Computed values

Ne–Sr pair (neutral atoms, isolated), lowest state found, E(AB) − E(A) − E(B) by scalar-relativistic ωB97M-V (remark: not checked against measurements) -> two-body interaction energy at 3 Å separation 0.122 eV, two-body interaction energy at 3.25 Å separation 0.069 eV, two-body interaction energy at 3.5 Å separation 0.034 eV
non-crystalline InGaZnO4, one He atom by r²SCAN+rVV10 (remark: not checked against measurements; a learned potential made the glass; in some cells the energy may include a settling of the glass) -> gas permeation barrier, taken as the maximum insertion energy along the easiest path through the glass with respect to the free gas (median of 5 supercells) 1.58 eV, ZPE-corrected permeation barrier (highest point on the lowest-barrier path through the glass, relative to the free gas, median of 5 cells) 1.65 eV, median diffusion barrier over 5 cells (highest point on the lowest-barrier path through the glass, relative to the lowest-energy site) 1.34 eV, ZPE-corrected diffusion barrier (highest point on the lowest-barrier path through the glass, relative to the most stable site, median of 5 cells) 1.37 eV
the bcc Mo(110) / CsCl-type RuSi(110) junction, listed from the bottom up, matched at 11:6 surface cells, strained by up to 1.8%, each crystal's close-packed rows turned from the last one's by 9° by GGA-PBEsol (remark: the same calculation in r2SCAN missed its lab check; an idealized interface) -> W_ad of the Mo/RuSi interface with Mo below 4.17 J/m^2
cleavage of the Sc–O bond by HCl in water for the Sc(OH)F(H2O)-OSc(OH)2(H2O) cluster model of Sc2O3, 1 M pre-complexed etchant, +3 explicit H2O, new metal-ligand bond forms first by PBE0-D3(BJ)/SMD//B3LYP-D4 (remark: this method missed its lab check; includes the metal's uptake of water; the metal may hold too few waters; forms with a further bridge, which can be much lower, were left out) -> relative Gibbs energy of the pre-reactive complex (25 °C, separated reactants as zero) -107.4 kJ mol⁻¹, free energy of intermediate 1 (bond not yet cleaved, new ligand other than water bound to the metal) at 25 °C with respect to the separated reactants -95.1 kJ mol⁻¹, relative Gibbs energy of TS2 (2 H transfers, 25 °C, separated reactants = 0) -58.9 kJ mol⁻¹, G(INT2) − G(separated reactants) at 25 °C (bond intact, new non-aqua ligand on the metal) -61.5 kJ mol⁻¹, Gibbs energy ΔG of the Sc–O bond-breaking transition state TS3 at 25 °C referenced to infinitely separated reactants -57.4 kJ mol⁻¹, relative Gibbs energy of the post-reaction complex (25 °C, separated reactants as zero) -86.2 kJ mol⁻¹
reaction [Hf(OH)6]²⁻ + C2H5NO2 ⇌ [Hf(C2H4NO2)(OH)5]²⁻ + H2O in aqueous solution, ligand, in any protonation state: glycinate by ωB97M-V/SMD//B3LYP-D4 with 12 explicit outer waters plus a DLPNO-CCSD(T) correction found without them (remark: not checked against measurements, and ωB97M-V/SMD's mean absolute error on binding constants is 1.8 log units; a structure keeps a stray imaginary mode) -> log K value for the reaction at 25 °C 3.8
penetration of atomic silicon into the aluminum-terminated (110) surface of Al3Ta, 1.4 Si atoms/nm², from its most stable site on the surface to that 2.15 to 5 Å deep by rev-vdW-DF2 (remark: not checked against measurements; metastable, as a structure with a displaced host atom lies lower; a lower minimum on the outer side makes the barrier from there higher; the saddle leads to a state with a displaced host atom) -> overall activation energy (no ZPE) 2.97 eV, ZPE correction to the activation energy 0.01 eV, pre-exponential factor at 300 °C 8.5e+11 s⁻¹
the reaction Pt(CH3)3(Cp)* → Pt(CH2)(CH3)2(Cp)* + H* on Si-terminated PtSi(011) (axes b < a < c) by RPBE//rev-vdW-DF2 -> E_TS − E(gas-phase reactant) 1.46 eV
a-InGaZnO (In:Ga:Zn = 1:1:4), Ga atom (with a share of the trapped electrons; neighbours O at 1.86, 1.88 and 1.93 Å; nearest metal Zn at 2.65 Å; 1.47 Å from the defect) at an O vacancy (charge 0; the missing O was bonded to 1 Ga and 2 Zn; nearest metals Ga at 1.5 Å, Zn at 1.7 Å, Zn at 1.7 Å, Zn at 3.4 Å and Zn at 3.4 Å) by LAK on r²SCAN geometries (remark: such values missed their lab check; a learned potential made the glass) -> ⁷¹Ga quadrupolar coupling constant C_Q -13.0 MHz, asymmetry parameter η of the electric field gradient tensor 0.66